{"compound": "LaCuO3", "space_group": "R-3c", "method": "r²SCAN", "net magnetization [Bohr magnetons per atom]": 0.0}
{"compound": "Bi2Ag2O3", "space_group": "Pm, monoclinic", "method": "r2SCAN+rVV10", "net magnetization [Bohr magnetons per atom]": 0.0}
{"compound": "Au5BO4", "space_group": "C2", "method": "r²SCAN", "D_calc [g cm⁻³]": 12.13, "ΔE vs. competing phases [meV atom⁻¹]": 75, "atomization energy per atom [eV atom⁻¹]": 4.09, "DOS at E_F [per eV per atom]": 0.15}
{"compound": "Ag2Sr2O3", "space_group": "Fdd2, orthorhombic", "method": "r²SCAN", "net magnetization [Bohr magnetons per atom]": 0.0}
{"compound": "GaAg3SiO5", "space_group": "C222_1, orthorhombic", "method": "r²SCAN", "calculated smallest direct band-gap energy E_g,dir [eV]": 1.25}
{"compound": "SnPb3AuKRbCs(1 0 0) surface", "space_group": "Pc, monoclinic", "method": "r2SCAN+rVV10", "specific surface energy [J/m2]": 0.3}
{"compound": "Sc4Ba3O9", "space_group": "R-3, rhombohedral", "method": "HSE06", "net magnetization [Bohr magnetons per atom]": 0.0}
{"compound": "BeCu2SiTe4", "space_group": "I-42m, tetragonal", "method": "r2SCAN+rVV10", "shear modulus G [GPa]": 32, "elastic modulus [GPa]": 81}